First-principles data

At the PBE0-D3(BJ)//ωB97X-D3(BJ) level, the gas-phase dissociation CuCp(CO) → CuCp + CO (remark: not checked against measurements) shows a bond strength (BDE, 0 K) of 2.08 eV.
At the r²SCAN-D4//ωB97X-D3(BJ) level, the gas-phase dissociation GaMe2(GeH3) → GaMe(GeH3) + CH3 (remark: not checked against measurements) shows a bond strength (BDE, 0 K) of 2.89 eV.
According to r²SCAN-D4//ωB97X-D3(BJ), the reaction Zr(O)H(g) → ZrH(g) + O(g) (remark: not checked against measurements; a ground state's spin is unsure) has a bond strength (BDE, 0 K) of 7.87 eV.
At the PBE0-D3(BJ)//ωB97X-D3(BJ) level, the gas-phase dissociation ZnEt(OSiH3) → Zn(OSiH3) + C2H5 (remark: not checked against measurements) shows a bond strength (BDE, 0 K) of 2.89 eV.
At the r²SCAN-D4//ωB97X-D3(BJ) level, the gas-phase dissociation GaH(NMe3) → Ga(NMe3) + H (remark: not checked against measurements) shows a bond strength (BDE, 0 K) of 2.82 eV.
According to r²SCAN-D4//ωB97X-D3(BJ), the reaction SiFClBr(g) → SiClBr(g) + F(g) (remark: not checked against measurements) has a bond strength (BDE, 0 K) of 4.88 eV.
At the PBE0-D3(BJ)//ωB97X-D3(BJ) level, the gas-phase dissociation PO(OMe) → P(OMe) + O (remark: not checked against measurements) shows a bond strength (BDE, 0 K) of 6.87 eV.
According to ωB97M-V//ωB97X-D3(BJ), the gas-phase fragmentation of Ga(CF3) into atomic gallium and CF3 (remark: not checked against measurements) has a bond strength (BDE, 0 K) of 2.84 eV.
According to ωB97M-V//ωB97X-D3(BJ), the gas-phase dissociation ZrH(NHMe)3 → Zr(NHMe)3 + H (remark: not checked against measurements) has a bond strength (BDE, 0 K) of 3.23 eV.
According to ωB97M-V//ωB97X-D3(BJ), the reaction TaOF2(g) → TaOF(g) + F(g) (remark: not checked against measurements; spin-contaminated) has a bond strength (BDE, 0 K) of 6.65 eV.
According to PBE0-D3(BJ)//ωB97X-D3(BJ), the loss of OH from InF2(OH) to give InF2 in the gas phase (remark: not checked against measurements) has a bond strength (BDE, 0 K) of 3.24 eV.
At the B2GP-PLYP-D3(BJ)//ωB97X-D3(BJ) level, the gas-phase dissociation AlMe2(OPh) → AlMe(OPh) + CH3 (remark: not checked against measurements) shows a bond strength (BDE, 0 K) of 3.48 eV.